Simulation summary

Sc6Ga2Al [P-62m] by r²SCAN → mean Bader effective charge QB of Sc 1.19 e, mean Bader effective charge QB of Ga -2.26 e, mean Bader effective charge QB of Al -2.63 e
tetragonal Ba4 O12 Ta2 Ti1 Zn1 [P4/mmm, #123] by r²SCAN → Ba-site Vzz 0.092 ×10²¹ V/m², electric field gradient asymmetry η at the barium nucleus 0.90, absolute value of the nuclear quadrupole coupling constant of barium 0.525 MHz, highest Ba NQR frequency 0.296 MHz, Zn-site Vzz 1.45 ×10²¹ V/m², electric field gradient asymmetry η at the zinc nucleus 0.00
tetragonal Se4 Sn5 Te1 [I4, #79] by r²SCAN+rVV10 → ⟨V_Bader⟩(Sn) 24.6 Å^3, ⟨V_Bader⟩(Te) 36.1 Å^3, ⟨V_Bader⟩(Se) 30.9 Å^3
monoclinic K2 Pu2 S6 Sn1 [C2/m, #12] by r²SCAN+rVV10 → ⟨V_Bader⟩(K) 22.1 Å^3, ⟨V_Bader⟩(Pu) 20.6 Å^3, ⟨V_Bader⟩(Sn) 15.3 Å^3, ⟨V_Bader⟩(S) 33.0 Å^3